Computed values

Within rev-vdW-DF2, Mo₂NbSe₄Te₂ (P-6m2) is found to have a volume per atom of 23.0 A^3/atom. In7GaTe3Se5 (P3m1) (at 3 GPa) was studied in PBEsol0, where its calculated E_g equals 1.20 eV. Within GGA-PBEsol, Pd₂MnTa (I4/mmm) (remark: not the ground state) is found to have a total magnetic moment per atom of 0.66 μB per atom. Within r2SCAN+D3(BJ), 1T-PtS₂ (P-3m1) (strained +6.75% in shear between [11-20] and [0001]) (remark: doubtful) is found to have a m_h* (harmonic average over directions) of 0.473 m_0. Within LDA, Be2Zn2STe3 (R3m) (+1.12% shear strain between [11-20] and [0001]) is found to have a strain-induced change in total energy of 0.266 meV atom⁻¹ and a shear stress τ of 0.346 GPa. In₂Zn₃Se₆ (R3) (ε_[11-20] = +1.5%, uniaxial) was studied in HSE12, where its calculated E_g equals 2.20 eV. Within GGA-PBEsol, BiAu₄In₂Sb (Amm2) (ε_[010] = -1.6%, uniaxial) is found to have a density of states within about 0.4 eV of the Fermi energy of 0.371 states/eV per atom and a σ_uniaxial (tensile > 0) of -0.564 GPa. Cd₃S₂Se (P6₃mc) was studied in HSE (remark: doubtful: it includes the strain energy of another functional's geometry), where its formation energy from the elements equals -0.74 eV atom⁻¹. Ag4NiIn3 (P2/m) (+3% biaxial strain in the (100) plane) was studied in WC, where its calculated E_g equals 0.00 eV. Within PET-OMat-S (machine-learned potential), LaMoO4 (I41/a) (remark: without LO-TO splitting) is found to have an ω_max(Γ) of 778 cm^-1. Within GGA-PBEsol, PbIn₂Ni₅ (I4/mmm) is found to have a volume per atom of 14.2 A^3/atom. Hf2S3 (C2/m) was studied in LDA, where its density of states within about 0.2 eV of the Fermi energy equals 0.384 states/eV per atom. Within GGA-PBEsol, delafossite LaCuO2 (R-3m) (+0.8% biaxial strain in the (10-10) plane) is found to have a strain-induced change in total energy of 1.234 meV atom⁻¹ and a mean biaxial stress (tension positive) of 1.526 GPa. Within GGA-PBEsol, SnGe₄S₃Te₂ (R3m) (under biaxial strain of +1.6% in the (0001) plane) (remark: doubtful: the gap is so narrow that the bands may be inverted) is found to have a CBM effective mass of 0.12 m_0. Within PET-OMat-S (machine-learned potential), RhLu₃O (R-3c) is found to have an incompressibility of 102 GPa. Within PET-OMat-S (machine-learned potential), Ni₅Si (Cmmm) (under biaxial strain of -0.8% in the (001) plane) is found to have a volume per atom of 10.6 A^3/atom. Cd₃SbI₃ (Pm) was studied in GGA-PBEsol, where its formation energy from the elements equals -0.48 eV atom⁻¹. Within GGA-PBEsol, SnAl₅Sr₄ (Amm2) is found to have a density of states within about 0.2 eV of the Fermi energy of 0.565 states/eV per atom. Ti₂LuMg₃N₃O₃ (C2/m) was studied in HISS, where its volume per atom equals 10.2 A^3/atom. Within GGA-PBEsol, OsV₅Si₂ (P-4m2) is found to have an incompressibility of 241 GPa. ZnMgSiO₄ (Cm) was studied in WC (remark: doubtful: it includes the strain energy of another functional's geometry), where its formation energy from the elements equals -2.30 eV atom⁻¹. Within PET-OMat-S (machine-learned potential), chalcopyrite-type ZnSiP₂ (under biaxial strain of -1.6% in the (110) plane) is found to have a volume per atom of 18.9 A^3/atom. Within GGA-PBEsol, FeIr2Co (Pmmn) is found to have a volume per atom of 12.2 A^3/atom. MgNi₃ (I4/mmm) (constrained to the Pd₃Mg lattice) was studied in LDA, where its average electron speed at the Fermi level equals 1.573 10⁵ m/s, its DOS spin polarization near E_F equals -65.56 % and its maximum local spin moment equals 0.483 μB. Within HSE06+D3(BJ), Si₂C₃ (Imma) (under biaxial strain of +0.8% in the (010) plane) (remark: doubtful: the k-mesh, or the interpolation on it, may be too coarse) is found to have a density of states within about 0.2 eV of the Fermi energy of 0.184 states/eV per atom. LuYSi₂ (Amm2) was studied in GGA-PBEsol, where its incompressibility equals 99 GPa. Within HSEsol, AlNaSe₂ (I-42d) is found to have a calculated min. direct gap of 3.509 eV and a m_h* (harmonic average over directions) of 0.575 m_0. BiCs₆SbS₆ (R3m) was studied in GGA-PBEsol (remark: without LO-TO splitting), where its ω_max(Γ) equals 335 cm^-1. Ag₄CaBa₃Se₂Te₂F₄ (I4mm) was studied in GGA-PBEsol, where its volume per atom equals 22.1 A^3/atom. SnCu₅ (R32) was studied in r²SCAN, where its formation energy from the elements equals 0.05 eV atom⁻¹. AlLuB₂O₆ (R-3) was studied in GGA-PBEsol (remark: without LO-TO splitting), where its ω_max(Γ) equals 1242 cm^-1. Within r²SCAN, Co6SnTeSe (I4mm) (spins ferromagnetic) (remark: doubtful) is found to have a volume per atom of 14.6 A^3/atom.